Computed values

Compound & Space group & Theory & Remark & E_f [eV per atom] \\
\hline
Ag1 Rh1 Sr2 & #123 & LDA & - & -0.17 \\
Al1 In5 P4 Sb2 & #156 & PBEsol & - & -0.14 \\
InPdAu6 & I4/mmm & HSE06 & - & -0.19 \\
ScZr3 & P4/mmm & r2SCAN+SOC & - & 0.05 \\
Co1 Fe2 Pt5 & #139 & PET-OMat-S (machine-learned potential) & - & -0.20 \\
Ga1 N6 Sc2 Zr3 & #12 & LDA & doubtful: it includes the strain energy of another functional's geometry & -1.88 \\
Zn4SSe2Te & R3m & PET-OMat-S (machine-learned potential) & - & -0.64 \\
Hf1 Mo1 Pt1 Zr1 & #99 & r2SCAN & - & -0.65 \\
B1 Cu3 Mg1 & #38 & SCAN & doubtful: it includes the strain energy of another functional's geometry & 0.18 \\
Cs2 Ni4 S1 Se3 & #38 & r2SCAN & - & -0.64 \\
Hf1 N2 O4 Ti1 Y2 & #5 & WC & - & -3.08 \\
Ag3 Au1 Ca4 P4 & #44 & HSE06 & - & -0.84 \\